Calculated properties

Crystal & Symmetry & Case & Theory & Computed E_gap [eV] & measured \\
\hline
B2NAs & P-4m2 & +1% biaxial strain in the (001) plane & HSE06 & 0.8 & - \\
SrFBr & P4/nmm, No. 129 & at the lattice parameters of SrFCl & PBEsol & 4.8 & - \\
rock-salt MgO & - & +1.12% shear deformation between [001] and [110] & WC & 4.6 & unstrained MgO (magnesia, Fm-3m): band gap 7.8 eV \\
ScInN2 & P4/mmm, No. 123 & +1.2% shear deformation between [001] and [110] & GW (G0W0 from PBE) & 1.2 & - \\
GaAlN2 & P3m1, No. 156 & - & PBE & 2.9 & - \\
Hf2NbCN2 & I4mm, No. 107 & - & PBEsol & 0.0 & - \\
LaAg & Pm-3m, No. 221 & - & WC & 0.0 & band gap 0 eV (a metal, no gap) \\
zinc-blende CdTe & F-43m & - & WC & 0.6 & band gap 1.56 eV (0 K) \\